Formula & System & Theory & Remark & Result \\
\hline
bixbyite indium(III) oxide & nearest-neighbor Mg$_{\mathrm{In}}$–V$_{\mathrm{In}}$ pair, charge -1, spin 1/2, on the In site with 6 O at a mean 2.18 Å and the In site with 6 O at a mean 2.19 Å, about C1 symmetry, nucleus: O with 1 O at 1.31 Å and 1 In at 2.47 Å, with the most spin & PBEsol on HSE06 geometries & - & isotropic ¹⁷O hyperfine coupling a -23.7 MHz; axial ¹⁷O hyperfine coupling b (A∥ = a + 2b) -80.5 MHz; net spin on the atom (in its Voronoi cell) 0.479 electrons \\
gaseous Al(MeCp)Me2 & name: dimethyl(methylcyclopentadienyl)aluminium & ωB97X-D3(BJ) & - & Hirshfeld charge on the Al atom 0.49 e; Hirshfeld charge on the methylcyclopentadienyl ligand -0.05 e; Hirshfeld charge on each methyl ligand -0.22 e \\
substrate-free Hf$_{0.5}$Zr$_{0.5}$O$_{2}$ film 8 cation layers thick, cut parallel to the (011) plane of the non-polar Pbcn crystal & indexing cell: 4.9 × 5.7 × 5.2 Å, cation order: alternating Hf/Zr planes, adsorbates: none & r2SCAN+rVV10 & not checked against measurements & effective coordination number in cation layer 7 (counted from the face with the higher vacuum level) 5.6; effective coordination number in cation layer 8 (counted from the face with the higher vacuum level) 4.5 \\
CH3CCH adsorbed on Si-terminated hexagonal MoSi2(10-11) & - & detailed balance with unit sticking on r2SCAN+rVV10//rev-vdW-DF2 & the same calculation in rev-vdW-DF2 missed its lab check on binding energies & log10 of the desorption rate constant in s⁻¹ (200 °C) -11.4; log10 of the desorption rate constant in s⁻¹ (300 °C) -6.3; log10 of the desorption rate constant in s⁻¹ (400 °C) -2.7 \\
elementary step SiHF$_{2}$* → SiF$_{2}$* + H* at the Co/Si-terminated (100) surface of CoSi & - & harmonic transition-state theory on r2SCAN+rVV10//rev-vdW-DF2 & the same calculation in rev-vdW-DF2 missed its lab check on barriers; a stray imaginary mode, so a lower structure may lie near; no saddle was found on the path; the slab's lower magnetic state isn't used & log10 of the forward rate constant in s⁻¹ (200 °C) 9.8; log10 of the forward rate constant in s⁻¹ (300 °C) 10.6; log10 of the forward rate constant in s⁻¹ (400 °C) 11.2; log10 of the backward rate constant in s⁻¹ (300 °C, per site at unit coverages) 13.1 \\
cyclo[C(CH2)CHCHCHCH] adsorbed on Al/Sc-terminated Al3Sc(111) & - & detailed balance with unit sticking on r2SCAN+rVV10//rev-vdW-DF2 & the same calculation in rev-vdW-DF2 missed its lab check on binding energies & log10 of the desorption rate constant in s⁻¹ (200 °C) -9.3; log10 of the desorption rate constant in s⁻¹ (300 °C) -4.6; log10 of the desorption rate constant in s⁻¹ (400 °C) -1.3 \\
Si(100)(2×1)-H, one H atop each dimer atom & etch step (*Si)SiF3 → *SiF + SiF2(g) (SiF2 leaving; once the site has reacted with 2 HF), A = 1.18 nm² per surface cell & rev-vdW-DF2//r2SCAN+rVV10 & r2SCAN+rVV10 missed its lab check on desorption & reaction energy (to the separated products) 1.82 eV; desorption energy of the gaseous product 0.30 eV \\
single gas-phase pair of neutral Ge and Y atoms & lowest electronic state identified & scalar-relativistic r2SCAN & - & highest occupied orbital energy (2.2 Å apart) -3.70 eV \\